ordered Al0.5In0.5B2NSb2 (Cm, no. 8)
functional: DFT (LDA)
remark: doubtful: it includes the strain energy of another functional's geometry
AlB2NSb2–InB2NSb2 mixing energy (P3m1 endmembers as reference): -15.09 meV/atom